## reaction MoCp(CO)2(NO)* + O* → Mo(cyclo[CCHCHCHCH])(CO)2(NO)* + OH* on Mo(110) precovered with 4.6 O per nm², periodic surface cell of 1.75 square nanometres
rev-vdW-DF2 results
remark: this method missed its lab check on clean surfaces' barriers; the barrier may be too high, as the path starts above the reactants' lowest state
activation barrier from the separately adsorbed reactants: 2.94 eV

## Cu grain boundary diffusion along the Σ9 (221)[1-10] symmetric tilt boundary in fcc Ir
DFT-r2SCAN results
remark: this method missed its lab check
segregation energy from its most stable site in bulk Ir (negative if bound): -0.21 eV

## aluminum nitride, Mg–Ca complex (Mg_Al–Ca_Al), charge 0, spin 1, about Cs symmetry, nucleus: Al with 4 N at 1.83 to 1.92 Å, 1.92 Å from the atom with the most spin, mean of 2 alike
DD-PBE0 on HSE06 geometries results
remark: the ground state is unsure; the isotropic part lacks core polarization
isotropic ²⁷Al hyperfine coupling a: -13.4 MHz
axial ²⁷Al hyperfine coupling b (A∥ = a + 2b): 0.41 MHz

## fluorinated monoclinic ZrO2(-111), with 18.0 F per nm², reaction Zr* + 4 F* + 2 Ga(NMe2)3(g) → Zr vacancy + ZrF2(NMe2)2(g) + 2 GaF(NMe2)2(g) at a top Zr atom (originally bonded to 6 F; already out on the surface, 6.4 Å from its lattice site), in a rebuilt form of the surface, 1.33 nm² cell
RPBE//r2SCAN+rVV10 results
remark: r2SCAN+rVV10 missed its lab check on which materials etch; the surface has many rebuilt forms, and lower ones may exist; the surface is metastable, as it has a lower form
overall reaction energy per atom removed: 1.56 eV

## alpha-alumina, vacancy–Y complex (V_O–Y_Al), total magnetization (μB): 1 for q = +1, 0 for q = 0
DFT-r2SCAN results
remark: this method missed its lab check
transition level above valence band (+1/0): 3.60 eV
transition level below conduction band (+1/0): 3.55 eV

## rutile tin dioxide, substitutional Cr on the Sn site (Cr_Sn), total magnetization (μB): 2 for q = +2, 1 for q = +1
DFT-HSE06 results
remark: the spin is unsure
transition level above valence band (+2/+1): 0.30 eV
transition level below conduction band (+2/+1): 2.57 eV

## gaseous InMe(NEtMe), name: (ethylmethylamido)(methyl)indium
binary-encounter-Bethe (BEB) theory on G0W0 levels//ωB97X-D3(BJ) results
remark: not checked against measurements
total electron-impact ionization cross section at 50 eV: 19.2 Å²
total electron-impact ionization cross section at 70 eV: 20.1 Å²
total electron-impact ionization cross section at 100 eV: 19.5 Å²
total electron-impact ionization cross section at 200 eV: 15.5 Å²
total electron-impact ionization cross section at 500 eV: 9.17 Å²
total electron-impact ionization cross section at 1000 eV: 5.59 Å²

## an extra Ir atom in amorphous Ga2O3, mean over cells' lowest sites
PBEsol on r2SCAN geometries results
remark: not checked against measurements; a learned potential made the glass; charge or spin leaves the guest in some cells; this method may prefer other sites; inside a band
transition level above valence band (+1/-1): 2.07 eV

## a-InGaO (In:Ga = 1:2), O atom (bonded to 1 In and 3 Ga at 1.84 to 2.38 Å), defect-free quenched configuration #8
DFT-r2SCAN results
remark: such values missed their lab check; a learned potential made the glass
quadrupole coupling C_Q of ¹⁷O: 3.13 MHz
field-gradient asymmetry η: 0.56

## the reaction Rh(MeCp)(chd)* → Rh(cyclo[CH2CHCHCHCHCH])(MeCp)* + H* on Rh(111) precovered with 7.6 CO per nm², 1.57 nm² cell, chd: 1,3-cyclohexadiene
r2SCAN+rVV10//rev-vdW-DF2 results
remark: the same calculation in rev-vdW-DF2 missed its lab check on clean surfaces' barriers; the barrier may be too high, as the path starts above the reactants' lowest state; the slab's lower magnetic state isn't used
activation barrier from the adsorbed reactant: 0.99 eV
energy of the transition state less that on the clean surface, both relative to the gas: -0.67 eV

## bare β-Si3N4(0001), reaction SiH3* → SiH2* + H* (further dissociation; following SiH3(NiPr2) → SiH3* + NiPr2*; the grafted Si is bonded to one N of the surface), computational cell spanning 1.50 nm^2
r2SCAN+rVV10 results
Si-N distance at the transition state (a bond that the reaction forms): 2.46 Å
Si-H distance at the transition state (a bond that the reaction breaks): 1.81 Å

## 4H-SiC (P63mc), B on Si's site next to Cl on C's site, 4H polytype, charge -1, spin 1/2, on the hexagonal site of C and the quasi-cubic site of Si, about C1 symmetry, nucleus: B with 3 C at 1.65 Å, part of the defect, 3.91 Å from the atom with the most spin
r2SCAN on HSE06 geometries results
remark: in a test radical the isotropic part was over 25% off the all-electron value
isotropic ¹¹B hyperfine coupling a: 1.82 MHz
axial ¹¹B hyperfine coupling b (A∥ = a + 2b): 0.37 MHz

## zinc-blende GeSi, interstitial vanadium, an ordered alloy, charge +1, spin 2, about Td symmetry, nucleus: V with 4 Si at 2.51 Å and 6 Ge at 2.80 to 2.82 Å, part of the defect and with the most spin
DD-PBE0 on HSE06 geometries results
remark: transition-metal guests' couplings missed their lab check; the ground state is unsure; a mean over unlike nuclei or directions; the orbital term is left out, and may be large
isotropic ⁵¹V hyperfine coupling a: -50.5 MHz
axial ⁵¹V hyperfine coupling b (A∥ = a + 2b): 0.00 MHz

## added Ir atom in a-Si:H (H content 10 at.%), q = 0 e, averaged over the simulation cells
DFT-r2SCAN results
remark: a learned potential made the glass
net spin moment (at the start of migration): 1 μB
distance from Ir to its nearest atom (at the start of migration): 2.29 Å
strain energy of the glass (at the start of migration): 1.46 eV

## hexafluoroacetylacetone (enol) adsorbed on Si(110), with one H on each top Si atom, molecular adsorption, coverage 0.80 nm⁻²
HSE06-D3//r2SCAN+rVV10 results
remark: not checked against measurements; at best metastable, as a reacted form is lower in r2SCAN+rVV10
adsorption energy (negative if bound): -0.42 eV

## a-GaZnO (Ga:Zn = 1:2), Zn atom (bonded to 4 O; to 3 O without the defect; 2.51 Å from the defect) at an O vacancy holding one H (charge -1; as H on metal; the missing O was bonded to 3 Ga; nearest metals Ga at 1.5 Å, Ga at 1.9 Å, Ga at 2.0 Å, Zn at 2.5 Å and Zn at 3.4 Å)
DFT-r2SCAN results
remark: not checked against measurements; a learned potential made the glass; it may ionize in a larger cell; metals trap two of the electrons, and in HSE06 such forms are almost never as stable as charge +1; without the cell's charged background, about 0.2 eV higher per unit of positive charge; with the core hole its sign may differ
initial-state Zn 1s binding-energy shift (relative to its element's mean in the defect-free film): 0.23 eV
initial-state Zn 1s binding-energy shift (relative to the same atom without the defect): -0.35 eV

## thermal ALD of CuAl2 on Al/Cu-terminated θ-CuAl2(101) from Cu(hfac)(vtms), then AlCl3, then H2, doses: 10 Pa for 2 s then 100 Pa for 10 s then 100 Pa for 10 s, with 5 s purges, hfac: hexafluoroacetylacetonate, vtms: vinyltrimethylsilane, SiC5H12
a mean-field microkinetic model on r2SCAN+rVV10//rev-vdW-DF2 (worse than guessing on published processes) results
remark: this model missed its lab check; the precursor already loosens a ligand as it lands; the model has no sink for the precursor's carbon, so any that stays limits growth; saturation is unsure, as dense layers rebuild the surface; no growth of CuAl2, with solid Al2O3 favoured; that may be false, as this functional puts deposition too far uphill
net Al growth per cycle (400 °C): 0.0077 atoms/nm²
net Cu growth per cycle (400 °C): 0.017 atoms/nm²

## amorphous InGaZnO4 (cooled at 270 K/ps), O atom (bonded to 3 In and 1 Ga; 3.91 Å from the defect) at an O vacancy with one H 2.7 Å away (charge -1; as H on metal; the missing O was bonded to 1 In, 1 Ga and 1 Zn; the metals nearest to the vacant site are In at 1.3 Å, Ga at 1.6 Å, Zn at 2.7 Å, In at 3.1 Å and Ga at 3.4 Å)
LAK on r2SCAN geometries results
remark: such values missed their lab check; a learned potential made the glass; metals trap two of the electrons, and in HSE06 such forms are almost never as stable as charge +1
quadrupole coupling C_Q of ¹⁷O: -1.40 MHz

## the reactant complex of the gas-phase protolysis Ti(CH3O)3F + CH3OH → Ti(CH3O)4 + HF, singlet
r2SCAN-D4//ωB97X-D3(BJ) results
remark: not checked against measurements
enthalpy at 298 K relative to the separated reactants: -41.5 kJ/mol

## a free-standing (001) film of 6 cation layers cut from β (C2/m) Ga2O3, indexed on a 12.2 × 3.0 × 5.8 Å cell, at -2% biaxial strain, bare
r2SCAN+rVV10 results
remark: the same calculation in HSE06 missed its lab check; the k-mesh can miss a band edge
ionisation energy (from the bulk band edge, mean of both faces): 9.84 eV

## α-cristobalite SiO2(101) with a single-silanol density of 4.9 nm⁻², band of the umbrella of CH3 bonded to Si (3 modes per cell) at the reacting site before the step O-SiMe3* + AlMe2(OiPr) → O-AlMe(OiPr)* + SiMe4 (earlier: SiMe3(NMe2) binds at O-H and loses NMe2 as HNMe2), slab model with a cell area of 1.6 nm²
r2SCAN+rVV10 results
remark: not checked against measurements
infrared intensity (per cell, field normal to the surface): 18 km/mol

## interstitial O in amorphous In-Ga oxide (In:Ga = 1:1), at a site where it rests at charge 0 as a peroxide ion, with O bonded to Ga at 1.89 Å, In at 2.21 Å, and O bonded to In at 2.15 Å, Ga at 2.27 Å, In at 2.37 Å, Fermi level at the conduction band minimum, against ½O2
DFT-r2SCAN results
remark: a learned potential made the glass; not checked against measurements, and a related check on crystals missed; one site in one model
formation energy (charge -2): -0.90 eV

## cubic copper (Fm-3m), randomly distributed substitutional Mo on Cu sites, 12.0 per 100 host sites, ferromagnetic initial configuration, static lattice, directionally averaged
LDA + Kubo-Greenwood on PBEsol geometries results
remark: relaxed without spin
residual resistivity of one spin channel alone (spin parallel to the starting moments): 270 μΩ cm
residual resistivity of one spin channel alone (spin antiparallel to the starting moments): 270 μΩ cm

## O interstitial in amorphous In-Ga-Zn-O (In:Ga:Zn = 1:3:2), mean value over the sites
HISS + transition-state theory with r2SCAN prefactors results
remark: a learned potential made the glass; not checked against measurements; it may sooner change its charge at most sites; a lower hop is often missed
log10 of the lowest-barrier hop's rate per second (charge 0, the O-O bond passes to another pair of O, at 100 °C): -10.9
log10 of the lowest-barrier hop's rate per second (charge 0, the O-O bond passes to another pair of O, at 250 °C): -4.1
log10 of the lowest-barrier hop's rate per second (charge 0, the O-O bond passes to another pair of O, at 400 °C): -0.3

## Ge_2O≡Ge dangling bond near the Ge(001)/Al2O3 interface, 0.3 Å into the Ge from interface 2, the lower (001) face of Ge against Al2O3, total charge 0, reaction: Ge-H + H′2 → Ge-H′ + HH′
HSE06 + transition-state theory with a kT/h prefactor results
remark: one path at one site in one model; more than one step, with one saddle converged; not checked against measurements
log10 of the zero-point-corrected forward rate per second (at 125 °C): -9.1
log10 of the zero-point-corrected forward rate per second (at 400 °C): 0.1
log10 of the zero-point-corrected reverse rate per second (at 125 °C): -9.1
log10 of the zero-point-corrected reverse rate per second (at 400 °C): 0.1

## the gas-phase dissociative electron attachment e⁻ + SeCl(NHtBu) → SeCl⁻ + NHtBu
CCSD(T)//ωB97X-D3(BJ) results
remark: not checked against measurements
thermochemical threshold energy at 0 K: 0.14 eV

## orthorhombic silicon carbodiimide nitride (Aea2), substitutional Re on the Si site (Re_Si)
DFT-HSE06 results
distance from the Re atom to its nearest neighbour, N (charge +2): 1.82 Å
displacement of the Re atom from the lattice site (charge +2): 0.11 Å
distance from the Re atom to its nearest neighbour, N (charge +1): 1.84 Å
displacement of the Re atom from the lattice site (charge +1): 0.21 Å
distance from the Re atom to its nearest neighbour, N (charge 0): 1.88 Å
displacement of the Re atom from the lattice site (charge 0): 0.27 Å

## amorphous In-Ga oxide (In:Ga = 3:1), O atom (neighbours In at 2.06 Å (which has 6 O), In at 2.11 Å (6 O), In at 2.13 Å (6 O); 3.42 Å from the defect) at an O vacancy with one H 2.3 Å away (charge -1; as H on metal; the missing O was bonded to 3 In; the metals nearest to the vacant site are In at 1.3 Å, In at 2.0 Å, In at 2.5 Å, In at 3.7 Å and In at 3.8 Å)
LAK on r2SCAN geometries results
remark: such values missed their lab check; a learned potential made the glass; the structure isn't a minimum in HSE06; it may ionize in a larger cell; metals trap two of the electrons, and in HSE06 such forms are almost never as stable as charge +1
quadrupole coupling C_Q of ¹⁷O: -3.02 MHz
field-gradient asymmetry η: 0.41

## an O vacancy with added S near the interface of amorphous HfO2 on amorphous In2O3, 0.6 Å into the amorphous In2O3 from interface 1
DFT-r2SCAN results
remark: one site in one model; shallow levels aren't counted; the passivant doesn't stay bonded at the defect; includes a wider rearrangement of the stack; a more oxidized form may be more stable
stable charge with the Fermi level at the VBM of amorphous In2O3: 6 e

## an extra Zn atom in amorphous La2Si2O7, mean over cells' lowest sites
DD-PBE0 on r2SCAN geometries results
remark: not checked against measurements; a learned potential made the glass
transition level above valence band (+2/0): 5.08 eV

## CO adsorbed on hydroxylated tetragonal SrTiO3(001), SrO-ended, with 3.3 OH that bridge two Sr and 3.3 lattice OH per nm², coverage 0.83 per nm², intact
r2SCAN+rVV10 results
remark: the real surface's reconstruction is left out; the surface is metastable, as it has a lower form; a bond of the surface opens
deformation energy of the surface: 1.03 eV
deformation energy of the adsorbate: 0.71 eV
interaction energy of the deformed adsorbate and surface: -2.09 eV
nonlocal dispersion term of the adsorption energy: -0.16 eV
zero-point energy change on adsorption: 0.07 eV
highest harmonic wavenumber of the adsorbate: 1485 cm-1

## dangling bond of Si3≡Si• type near the Si(001)/HfSiO4 interface, 0.6 Å into the Si from interface 1, the upper (001) face of Si against HfSiO4, total charge -1, reaction: Si-H + H in a bond of the channel → bare Si + H2
r2SCAN + harmonic transition-state theory results
remark: one path at one site in one model; the bonds that change differ from those named; only H's modes are counted; no tunnelling; the same calculation in HSE06 missed its lab check
kinetic isotope effect on the forward rate, hydrogen over deuterium (at 125 °C): 3.5
kinetic isotope effect on the forward rate, hydrogen over deuterium (at 400 °C): 2.2
kinetic isotope effect on the reverse rate, hydrogen over deuterium (at 125 °C): 3.8
kinetic isotope effect on the reverse rate, hydrogen over deuterium (at 400 °C): 2.6